Calculated properties

r2SCAN meta-GGA predicts that substitutional lead on the arsenic site in tetragonal Cu₅SnAs in P4/mmm (site fraction 1/4) has a ⟨dNN⟩ (dopant site, 8-fold coordination) of 2.827 Å and a relative change in volume per atom of 3.550 %.